Simulation summary

formula; system; method; remark; E_seg relative to the same defect in bulk MoSi2 (negative = bound) [eV]
diffusion of the pair of substitutional Sn and a vacancy on Si sites along the (211) twin boundary in C11b MoSi2; -; RPBE; "not checked against measurements; may be too low, as the bulk's cell is small"; -2.07
diffusion of the interstitial B along the coincidence interface of tetragonal MoSi2(110) with Ta-terminated WC-type TaN(0001); matched at 4:9 surface cells, rotated by 0.1°, TaN strained by 2.8% and 2.5%; RPBE; "the same calculation in r2SCAN missed its lab check; an idealized interface"; -1.77